Calculated properties

* scandium orthoniobate (Cmc21), biaxially strained by +1.6% in the (001) plane: AM05 volume per atom 13.0 Å3/atom
* Y4LaAl5 (P4/mmm): HSE06 volume per atom 24.1 Å3/atom
* Mn2TaV (Cmmm): r2SCAN volume per atom 12.9 Å3/atom
* Mg2HgZnS4 (P3m1), at 1 GPa: LDA volume per atom 21.7 Å3/atom